Crystal & System & Theory & Remark & Result \\
\hline
CHCCHCHC adsorbed on Ir(111) & - & rev-vdW-DF2 & this method missed its lab check & formation energy w.r.t. CH$_{4}$(g) + H$_{2}$(g) 4.63 eV \\
a-InGaZnO (In:Ga:Zn = 2:1:1) with one O atom replaced by N & O site, original bond lengths 1.87 Å (Ga), 2.05 Å (In), 2.14 Å (In), Fermi energy at the CBM, relative to ½N$_{2}$ and ½O$_{2}$ & HSE06 & a learned potential made the glass; not checked against measurements, and a related check on crystals missed; a single hole may be bound too weakly; one site in one model & defect formation energy, q = 0 4.57 eV \\